Computed values

Within r²SCAN, Sc3RhGaAl2Si2 [Amm2, no. 38] is found to have a shear modulus of 84.2 GPa, a Young's modulus of 204 GPa, a Poisson ratio of 0.21, a density of 4.57 g/cm³, a hydrostatic bulk modulus of 118 GPa and a universal anisotropy index of 0.18. RbHgSbSe3 [P2_1/c, no. 14] was studied in r²SCAN+rVV10, where its shear modulus equals 11.5 GPa, its Young's modulus equals 28.7 GPa, its Poisson ratio equals 0.25, its density equals 5.79 g/cm³, its hydrostatic bulk modulus equals 18.8 GPa and its universal anisotropy index equals 1.2.